Calculated properties

According to DD-r2SCAN, a pair made of a silicon vacancy and an aluminum-for-silicon substitution (VSi–AlSi) in 4H-silicon carbide (first defect on the hexagonal (h) and second on the cubic (k) Si site, net magnetic moment 2 μB when the charge is -1 and 3 μB when it is -2) (remark: the same atoms are lower as another defect; the spin is unsure; may be a broken-symmetry spin state; the pair isn't bound at some charges) has a mass-weighted displacement ΔQ between charge states -1 and -2 of 0.65 amu^½ Å and a largest single-atom relaxation between charge states -1 and -2 of 0.06 angstrom.
According to HSE06-D3(BJ)//r2SCAN+rVV10 with a ωB97M-V cluster correction, the etch step (*Ge)(*GeF)GeF2 + HCl(g) → (*Ge)GeClF2 + *GeHF (HCl breaking the Ge-Ge chain bond; once the site has reacted with 1 F2) on (110) surface of germanium with every outermost atom terminated by a single fluorine atom (periodic slab with a lateral area of 1.36 nm²) (remark: not checked against measurements) has an adsorption energy E_ads before reaction (negative = exothermic) of -0.37 eV and a reaction energy ΔE_r (product relative to isolated reactants) of -0.34 eV.